Computed values

We ran r2SCAN on the (311) surface of TiC in Fm-3m (15.7 Å slab, cut between atomic planes 0.65 Å apart, with C outermost on one side and Ti on the other, reconstructed in a cell of 5.30 × 6.12 Å at 107°, on the side cut with Ti outermost, for the outermost Ti atom) (remark: may depend on the slab's thickness; r2SCAN probably overstates the clean faces' magnetism) and found that its QTAIM atomic charge is 1.33 e, its shortest titanium-carbon distance is 2.011 angstrom and its local magnetic moment is 0.37 Bohr magnetons.
We ran r2SCAN with semicore states on an O atom (bonded to 4 Zn at 1.95 to 2.01 Å) in amorphous multicomponent oxide with In, Ga and Zn cations in a mole ratio of 1:1:4 (quenched structure 1, no defects) (remark: such values missed their lab check; a learned potential made the glass; the sign means little, as η is near 1) and found that its C_Q(¹⁷O) is 2.45 MHz.
We ran r2SCAN ΔSCF on r2SCAN+rVV10 geometries on a surface Mg atom (bonded to 5 O, and to Cl of the adsorbate; 0.1 Å above the adsorbate-free surface's top heavy atom) beside intact adsorbed AlMe2Cl on bare MgO(100) (coverage 0.71 per nm²) (remark: its lab check passed, but had no case like this; its calibration, in a metal, may not carry over) and found that its Mg 2p3/2 BE (vs. E_vac of the adsorbate-free surface, one-point calibration to experiment) is 53.78 eV.
We ran r2SCAN+rVV10//rev-vdW-DF2 on the reaction Ti(N(CH3)2)2(HCl)(NH)Cl* → Ti(N(CH3)2)2(NH)Cl* + HCl* on N/Ti-terminated TiN(100) (remark: the same calculation in rev-vdW-DF2 missed its lab check; freeing the products takes more than this barrier; only an estimate, as no saddle converged; a reactant or product has no intact minimum) and found that its barrier height from the adsorbed reactant to the transition state is 0.25 eV.
When the gas-phase reaction Ga(NMe2)3 → GaH(NMe2)2 + MeN=CH2 is calculated with CCSD(T)//PBE0-D3(BJ) (remark: not checked against measurements), the ΔrH(298 K) is 110.8 kJ/mol.
When a gallium-for-aluminum substitution next to a carbon-for-aluminum substitution in alpha-alumina (q = +1, point group C1) is calculated with RPBE at r2SCAN's lattice, the ⟨d(C–O)⟩ over 3 O neighbors of the defect C is 1.305 angstrom.
When a sodium-for-gallium substitution in wurtzite gallium nitride (charge -2, atom: Ga with 4 N at 1.87 to 1.97 Å, 3.2 Å from the defect) is calculated with r2SCAN, the QTAIM atomic charge of Ga in the ground state is 1.61 e and the Ga Bader charge variation ΔQ with respect to the perfect lattice is 0.00 e.
We ran PBEsol on r2SCAN+rVV10 geometries on perovskite-structured NaTaO₃ ((001) film at +3% biaxial strain, space group Cc, pseudocubic axes a ≤ b) (remark: this method missed its lab check) and found that its electronic contribution to the permittivity along a is 4.92, its high-frequency relative permittivity ε∞ in the b direction is 4.92 and its optical permittivity ε∞ along c is 5.05.
When an O atom (bonded to 1 In and 3 Zn at 1.91 to 2.16 Å) (the highest in coupling of 3 such) in amorphous indium-zinc oxide (1:3 In:Zn) (quenched structure 4, no defects) is calculated with r2SCAN (remark: such values missed their lab check; a learned potential made the glass), the C_Q(¹⁷O) is 2.89 MHz and the electric-field-gradient (EFG) asymmetry η is 0.52.
We ran optB88-vdW on rev-vdW-DF2 geometries on an ordered monolayer of the thiol C12H10S (R-SH → RS* + H*, R = biphenyl-4-yl, H* on a surface anion) on bare m-HfO₂(001) surface (remark: this kind of calculation missed its lab check; at one density or more, includes a rearrangement of the surface) and found that its packing density with the lower energy per molecule (2.53 vs. 3.79) is 2.53 molecules/nm².
When As on Si's site next to interstitial O in 4H-SiC in P63mc (4H polytype, charge +1, on the Si site with 4 C at 1.88 to 1.89 Å and the C site with 4 Si at 1.88 to 1.90 Å, atom: As with 4 C at 1.89 to 1.93 Å, part of the defect) is calculated with r2SCAN, the QTAIM atomic charge of As in the ground state is 1.34 e.
We ran PBEsol on wurtzite AlN with Ca on 8.33% of the cation sites and Ti on 8.33% of the cation sites (stress-free, one quasi-random Al40Ca4Ti4N48 cell, uniform polarization reversal through the layered hexagonal structure) (remark: the same calculation in r2SCAN+rVV10 missed its lab check; real films switch at far lower fields) and found that its intrinsic coercive field for forward switching, from the steepest slope of the energy path is 20.1 MV/cm and its backward intrinsic coercive field (maximum-slope estimate from the switching path) is 19.1 MV/cm.
When MoOI₄* → MoI₄* + O* on the Si-terminated tetragonal MoSi₂(112) surface is calculated with harmonic transition-state theory on r2SCAN+rVV10//rev-vdW-DF2 (remark: the same calculation in rev-vdW-DF2 missed its lab check on barriers; the surface itself rearranges; an earlier saddle may be higher), the log10 of the rate constant of the forward reaction in s⁻¹ at 200 °C is 8.7, the log10 of the rate constant of the forward reaction in s⁻¹ at 300 °C is 9.3 and the log10 of the rate constant of the forward reaction in s⁻¹ at 400 °C is 9.7.
When the fourth transition state in the aqueous cleavage of the Si-N bond of Si(OH)-NH at a corner of the cage Si4(NH)6, whose other corners bear H (a cluster model of silicon nitride) by water (helped by H3PO4) (3 further explicit waters, etchant at 1 mol/L, associative path; at this point: 2 H transfers) is calculated with ωB97M-V/SMD//B3LYP-D4, the WBI of the Si–N bond to the leaving group is 0.40, the IAO partial charge of the central Si is 1.73 e and the leaving-nitrogen IAO charge is -0.94 e.
We ran r2SCAN-D4/SMD//B3LYP-D4 on the aqueous cleavage of the Si-N bond of Si(NH2)F2-NH2 (a cluster model of silicon nitride) by HF with H3O⁺ (3 further explicit waters, etchant at 1 mol/L, its parts already together, associative path) (remark: this method missed its lab check) and found that its ΔG(INT5, adduct) at 25 °C relative to separated reactants is -129.3 kJ/mol, its free energy of TS5 (Si-N bond breaking) at 25 °C with respect to the separated reactants is -67.7 kJ/mol and its ΔG of the product complex vs. separated reactants (25 °C) is -149.2 kJ/mol.
When HBr adsorbed on α-cristobalite SiO2(101) with 4.9 single silanols per nm² (coverage 0.61 per nm², intact) is calculated with RPA+rSE@PBEsol//r2SCAN+rVV10 (remark: not checked against measurements), the energy of adsorption, negative when adsorption is favorable is -0.28 eV.
When Ge on Zn's site in wurtzite ZnO in P63mc (charge +2) is calculated with r2SCAN, the Ge off-centering distance d_off is 0.01 angstrom.
When the reaction O-H* + HfCl4 → O-HfCl3* + HCl on a-Ta₂O₅ (4.7 OH/nm²) (surface cell area 1.27 nm², p = 10 Pa) is calculated with transition-state theory on optB88-vdW//r2SCAN+rVV10 (remark: r2SCAN+rVV10 missed its lab check on sticking probabilities; a lower path may exist; one patch of a glass that a learned potential made; the slab has a lower form; with estimated vibrations), the Arrhenius parameter Ea for the rate constant from the adsorbed state at 250 °C is 0.64 eV, the log10 of the rate constant from the adsorbed state in s⁻¹ at 250 °C is 7.4, the log10(k_rev/s⁻¹) at 250 °C is 8.6 and the log10 of the reaction probability per surface collision at 250 °C is 0.0.
When Ca and Hf co-doped wurtzite GaN (8.33% and 8.33% of cation sites, respectively) ((0001) epitaxial film, -2% biaxial strain, alloy modeled by one Ga₄₀Ca₄Hf₄N₄₈ SQS) is calculated with r2SCAN (remark: not checked against measurements), the unit-cell parameter a is 3.204 angstrom and the cell length c is 5.311 angstrom.
We ran B3LYP-D4/C-PCM on the third transition state in the aqueous cleavage of the Si-Si bond of SiH-Si across the dimer of a nine-atom cage cut from Si(100) and capped with H (a cluster model of silicon) by OH⁻ (3 further explicit waters, etchant at 1 mol/L, associative path; at this point: H transfer) and found that its Si–Si distance to the leaving group is 3.952 angstrom and its imaginary frequency magnitude is 1295 cm^-1.
When an In atom (bonded to 5 O and 1 H; to 5 O without the defect; 2.03 Å from the defect) at interstitial H (charge -1; as H on metal; nearest metals Ga at 1.8 Å, In at 2.0 Å, Zn at 2.5 Å, In at 3.1 Å and Ga at 3.2 Å) in amorphous multicomponent oxide with In, Ga and Zn cations in a mole ratio of 2:1:1 is calculated with r2SCAN (remark: such values missed their lab check, which had only other elements; a learned potential made the glass; usually not the lowest form at this charge), the QCC C_Q for In-115 is 106 MHz and the electric-field-gradient (EFG) asymmetry η is 0.73.
When an O atom (of a hydroxyl; neighbours Zn at 1.94 Å (which has 4 O), In at 2.09 Å (5 O); H at 0.972 Å; 0.97 Å from the defect) at interstitial H (charge +1; as a hydroxyl; nearest metals In at 2.6 Å, Ga at 2.7 Å, Zn at 2.7 Å, Zn at 2.8 Å and Ga at 3.0 Å) in amorphous InGaZnO₄ is calculated with HSE06 on r2SCAN geometries (remark: such values missed their lab check; a learned potential made the glass), the C_Q(¹⁷O) is -6.38 MHz and the electric-field-gradient (EFG) asymmetry η is 0.70.
We ran HSE06 on an As dangling bond (backed by two Ga and one As) near the interface of Al2O3 on As-terminated GaAs(001) (1.6 Å into the GaAs from interface 2, the lower As-terminated (001) face of GaAs against Al2O3, total charge 0, reaction: As• + H2 → As-H + H) (remark: one path at one site in one model; the bonds that change differ from those named; the released atom ends up bonded, not free; not checked against measurements) and found that its energy of the transition state relative to the neutral passivated site alone and a free H atom is -1.82 eV and its energy of the final state relative to the neutral passivated site alone and a free H atom is -2.12 eV.
When the reaction Mo(PhEt)2 → Mo(PhEt)* + PhEt* (Mo(PhEt)2 = bis(ethylbenzene)molybdenum) at a full inhibitor layer of ethanol (bound by EtOH → C2H5O* + ½ H2; 5.9 per nm²) on bare molybdenum(110) (surface cell area 1.54 nm², p = 10 Pa) is calculated with transition-state theory on rev-vdW-DF2//r2SCAN+rVV10 (remark: not checked against measurements; a by-product's leaving isn't counted; from a constrained structure, not a true saddle; the inhibitors move aside, over an unknown barrier; the top may be a constrained point on the way into the layer; with estimated vibrations), the log₁₀ of the net reaction rate per surface site (s⁻¹) at 150 °C, side reactions ignored is -44.4, the log₁₀ of the net reaction rate per surface site (s⁻¹) at 250 °C, side reactions ignored is -36.1 and the log₁₀ of the net reaction rate per surface site (s⁻¹) at 350 °C, side reactions ignored is -30.4.
When the intermediate in the aqueous cleavage of the Si-C bond of SiF3-CH3 (a cluster model of a low-k organosilicate) by water (helped by NH3) (3 further explicit waters, etchant at 1 mol/L, associative path; at this point: adduct) is calculated with ωB97M-V/SMD//B3LYP-D4, the WBI of the Si–C bond to the leaving group is 0.79, the IAO partial charge of the central Si is 1.89 e, the leaving-carbon IAO charge is -0.93 e and the new-bond Si–O Wiberg index is 0.70.
When Li and B co-doped wurtzite ZnO (4.17% and 4.17% of cation sites, respectively) (zero stress, one Zn₄₄Li₂B₂O₄₈ special quasirandom structure (SQS)) is calculated with PBEsol (remark: not checked against measurements), the stiffened longitudinal acoustic velocity along c is 6.39 km s⁻¹.
When β-Ga2O3 (C2/m) with Tl on 4.17% of the Ga sites (1.6×10²¹ cm⁻³) (periodic array of neutral dopants, site beside 6 O, at the undoped r2SCAN lattice, site symmetry m, no spin-orbit coupling) is calculated with LAK on r2SCAN geometries (remark: not checked against measurements), the impurity scattering potential for electrons (rms matrix element times cell volume) at q = 0.67 Å⁻¹ and 1.21 eV from the conduction band edge is 130 eV Å³.
When the gas-phase reaction Al(C2H5)2(dmap) → Al(C2H5)(dmap) + C2H5 (dmap: 1-dimethylamino-2-propoxide) is calculated with a collision-limit estimate on CCSD(T)//PBE0-D3(BJ) with Lindemann falloff (remark: not checked against measurements), the log10 of the upper-bound first-order rate constant (s⁻¹) at 300 °C under 100 Pa of N₂ is -10.5.
We ran PBEsol (partly with r2SCAN force constants) + T-matrix and Boltzmann transport on a tellurium-for-antimony substitution in gallium antimonide-I (defect charge +1, concentration 1e20 cm⁻³, carrier-phonon scattering not included) (remark: the same calculation in r2SCAN missed its lab check on dopants that give free carriers; the defect's scattering is probably a little low; the host's gap nearly or wholly closes in this functional) and found that its mean phonon-defect scattering rate τ⁻¹ at 0.5 THz from the force-constant perturbation VK alone is 0.0077 ns⁻¹, its mean phonon-defect scattering rate τ⁻¹ at 1 THz from the force-constant perturbation VK alone is 0.31 ns⁻¹, its mean phonon-defect scattering rate τ⁻¹ at 1.5 THz from the force-constant perturbation VK alone is 6.3 ns⁻¹, its mean phonon-defect scattering rate τ⁻¹ at 2 THz from the force-constant perturbation VK alone is 3.9 ns⁻¹ and its mean phonon-defect scattering rate τ⁻¹ at 3 THz from the force-constant perturbation VK alone is 3.4 ns⁻¹.
We ran PBEsol on ReGe₂ in No. 12 (relaxed using the r2SCAN functional, b the shortest axis and a the longest) and found that its Fermi velocity averaged over the Fermi surface is 2.58 ×10⁵ m/s.
When the gas-phase dissociative ionization e⁻ + TaFCl → TaCl⁺ + F + 2 e⁻ is calculated with PBE0-D3(BJ)//ωB97X-D3(BJ) (remark: not checked against measurements; a ground state's spin is unsure), the Eth (thermochemical, 0 K) is 13.99 eV.
When the reaction Rh(CH2CHCH2)* → Rh(CH2CHCH)* + H* on Rh(111) is calculated with RPBE//rev-vdW-DF2 (remark: this method puts whole depositions too far uphill), the reaction energy with each species adsorbed separately is 0.32 eV.